DFT results

Sc6Fe3Zn3BC2 (space group No. 12) by DFT (PBEsol) -> density of states within about 0.4 eV of the Fermi level 0.494 states/eV per atom, energy of mixing from Sc2FeZnC and Sc2FeZnB in the P4/mmm structure -3.783 meV/atom
NbSiSb (space group P4/nmm), Bi substituting for Sb, 1 in 8 by DFT (PBEsol) -> density of states within about 0.4 eV of the Fermi level 0.230 states/eV per atom
Ca2Pd4InSb3 (space group P-4m2), neutral Sb vacancy (4-fold site), 30-atom cell by r2SCAN meta-GGA -> density of states within about 0.4 eV of the Fermi level 0.492 states/eV per atom
CaCu2Ga3 (space group P6/mmm), neutral Cu vacancy, 36-atom cell by HISS -> density of states within about 0.4 eV of the Fermi level 0.220 states/eV per atom
Ti3Zr2C2N3 (space group C2/m), Hf substituting for Zr, 25% Hf by SCAN -> density of states within about 0.4 eV of the Fermi level 0.311 states/eV per atom
CsCl-type RuAl, W on the Ru site, 1-in-32 replacement by optB88-vdW -> density of states within about 0.4 eV of the Fermi level 0.715 states/eV per atom
Mn2FeAl3 (space group No. 123) by r²SCAN+rVV10 -> density of states within about 0.4 eV of the Fermi level 0.660 states/eV per atom, spin polarisation near the Fermi level -33.45 %, largest spin moment on one atom 3.126 μB
BaIr8P4 (space group No. 2) by DFT (PBEsol) -> density of states within about 0.4 eV of the Fermi level 0.415 states/eV per atom